Computed values

CsLu7Se11 (No. 64) by BLYP → formation energy per atom -1.86 eV per atom